Within optB88-vdW, cubic LiPd₂Zn (space group No. 225) is found to have an E_f of -0.59 eV/atom.